{"formula": "product complex of the vapor-phase ligand redistribution TaH(CH3)2Cl2 + AlH3 → TaH2(CH3)Cl2 + AlH2(CH3)", "case": "calculated as a singlet", "xc": "ωB97X-D3(BJ)", "Ta–C separation for the bond that undergoes scission in the reaction [Å]": 3.76, "Ta-C MBO (bond broken on reaction)": 0.02, "Al–H separation for the bond that undergoes scission in the reaction [Å]": 1.71, "Al-H MBO (bond broken on reaction)": 0.42, "Ta-H internuclear distance for the bond formed in going from reactants to products [Å]": 1.90, "MBO of the Ta–H bond that forms in the reaction": 0.50}